| compound | space group | case | functional | remark | effective mass of electrons [m_0] |
|---|---|---|---|---|---|
| SnGe$_3$S$_4$ | Pm | - | LDA | - | 0.24 |
| Hf$_2$ZrMg$_3$O$_9$ | P4/mmm | - | r²SCAN | - | 0.30 |
| TaBiSr$_2$O$_6$ | I4/m | - | PBE | - | 0.59 |
| Ga$_2$AlIn$_3$N$_6$ | P31m | +3% strain along [0001], no Poisson relaxation | PBE | - | 0.08 |
| InAgNa$_2$F$_6$ | Fm$\bar{3}$m | - | PBEsol | - | 0.49 |
| CaH$_2$O$_2$ | - | ultrathin sheet | r²SCAN | - | 0.76 |
| SnTiBa$_2$O$_6$ | P4/mmm | +1.2% axial strain in the [001] direction | LDA+U | - | 0.32 |
| LiNa$_3$S$_4$ | P$\bar{3}$m1 | +1.2% equibiaxial strain in (0001) | vdW-DF-cx | - | 0.79 |
| Ga$_3$PAs$_2$ | Cc | +2.25% biaxial strain parallel to (010), zero out-of-plane strain | PBEsol | - | 0.03 |
| W4Se5Te3 | P3m1 | - | PBE | - | 0.55 |
| TiZrCa$_2$O$_6$ | P4/mmm | - | r²SCAN | doubtful | 0.72 |
| MoW$_3$S$_2$Se$_6$ | P3m1 | -1.6% equibiaxial strain in (0001) | GFN1-xTB (tight binding) | - | 1.07 |